Simulation summary

Cs2CuAuI6 (space group I4/mmm)
functional: HSE06
lattice parameter a: 8.417 Å
unit cell dimension c: 12.32 Å
mass per unit volume: 4.901 g cm⁻³
mean nearest-neighbour (NN) spacing: 2.912 Å
shortest interatomic distance: 2.449 Å

Pt3Au (space group P4/mmm)
functional: r2SCAN
lattice parameter a: 2.801 Å
unit cell dimension c: 8.084 Å
mass per unit volume: 20.48 g cm⁻³
mean nearest-neighbour (NN) spacing: 2.785 Å
shortest interatomic distance: 2.780 Å

LaFe2Ga9 (space group P6/mmm)
functional: r2SCAN
lattice parameter a: 7.838 Å
unit cell dimension c: 3.829 Å

KNaS (space group Pnma), I_{S} center, 1-in-8 replacement
functional: r2SCAN
lattice parameter a: 8.015 Å
cell parameter along the b axis: 4.714 Å
unit cell dimension c: 8.620 Å
average of the 9 shortest interatomic distances from the doping site: 3.402 Å
atomic volume change ΔΩ/Ω0: 8.842 %

Ta2RhC (space group R-3m), Nb substituting for Ta, 1 in 14
functional: r2SCAN
lattice parameter a: 3.067 Å
unit cell dimension c: 20.36 Å
average of the 3 shortest interatomic distances from the doping site: 2.178 Å
atomic volume change ΔΩ/Ω0: 0.075 %

trirutile MgBi2O6, Co_{Mg} center, 1-in-4 replacement
functional: r2SCAN
lattice parameter a: 4.835 Å
unit cell dimension c: 9.794 Å
average of the 6 shortest interatomic distances from the doping site: 2.039 Å
atomic volume change ΔΩ/Ω0: -0.002 %

W3SnS7Se (space group P3m1), Bi_{S} center (site 7 of 7), 1-in-21 replacement
functional: r2SCAN+rVV10
lattice parameter a: 3.304 Å
unit cell dimension c: 25.25 Å
average of the 3 shortest interatomic distances from the doping site: 2.867 Å
atomic volume change ΔΩ/Ω0: 2.249 %

CsCrTe2 (space group R3m)
functional: r2SCAN
lattice parameter a: 4.197 Å
unit cell dimension c: 25.91 Å